Simulation summary

PET-MAD-S 1.6 (machine-learned potential) predicts that orthorhombic AlTi₃Rh₁₂ (No. 42) has a G_Hill of 93.45 GPa, an E_VRH of 245.2 GPa, a max. Γ phonon freq. (computed cell) of 269.8 1/cm, an E_mix (ref. Rh₃Al and Rh₃Ti, both Pmmn) of -4.476 meV atom⁻¹, a Voigt-Reuss-Hill Poisson ratio ν_VRH of 0.312 and a polycrystalline P-wave velocity of 5.731 km/s. r2SCAN predicts that monoclinic Ru₆ZrSc₅ (No. 12) has an a-axis length of 7.844 Å, a lattice constant b of 13.58 Å and a lattice parameter c of 4.534 Å.